DFT results

## zinc-blende GaP (space group F-43m), O on P's site next to a vacancy of Ga, charge -1, spin 1/2, about C1 symmetry, nucleus: Ga with 4 P at 2.34 to 2.38 Å, 2.34 Å from the atom with the most spin
PBEsol on HSE06 geometries results
remark: the isotropic part lacks core polarization
isotropic ⁶⁹Ga hyperfine coupling a: -20.6 MHz
axial ⁶⁹Ga hyperfine coupling b (A∥ = a + 2b): 1.40 MHz

## Ni₃Si (space group Pm3̄m, #221), vacancy-mediated Be diffusion, on Ni's site, paired with a vacancy of Ni
PBEsol on r2SCAN geometries results
remark: not checked against measurements
solute-vacancy binding energy (positive if they attract): 0.03 eV